Calculated properties

Q: What does ωB97M-V/SMD//B3LYP-D4 with no outer waters give for the [Fe(C2H3N3)(OH)(H2O)4]²⁺ complex in water (octahedral, sextet, ligand bound by 1 ring N, protonated at ring N; ligand, in any protonation state: 1,2,3-triazole)?
A: The Wiberg bond index between Fe and the ring N of the ligand is 0.26, the Fe–hydroxido Wiberg BO is 0.71, the lowest Wiberg index between iron and an aqua ligand is 0.16 and the Fe–H₂O Wiberg bond order (highest value) is 0.22.

Q: What does ωB97M-V/SMD//B3LYP-D4 with no outer waters give for aqueous-phase [Fe(C3H4N2)2(H2O)4]3+ (octahedral, sextet, ligand bound by 2 ring N, protonated at ring N ×2; ligand, in any protonation state: pyrazole)?
A: The Wiberg bond index between Fe and the ring N of the ligand is 0.34, the lowest Wiberg index between iron and an aqua ligand is 0.21 and the Fe–H₂O Wiberg bond order (highest value) is 0.25.

Q: What does ωB97M-V/SMD//B3LYP-D4 with no outer waters give for aqueous-phase [Fe(C3H4N2)(H2O)5]3+ (octahedral, sextet, ligand bound by 1 ring N, protonated at ring N; ligand, in any protonation state: pyrazole)?
A: The Wiberg bond index between Fe and the ring N of the ligand is 0.36, the lowest Wiberg index between iron and an aqua ligand is 0.22 and the Fe–H₂O Wiberg bond order (highest value) is 0.26.